Calculations on barium strontium bismuth oxide (Ba<sub>2</sub>Sr<sub>4</sub>Bi<sub>3</sub>O<sub>2</sub>) [I4/mmm, No. 139] with HSE06 yield a theoretical band gap of 0.0 eV.
Calculations on Hf2SiGe [P4/mmm] with MS2 yield a theoretical band gap of 0.0 eV.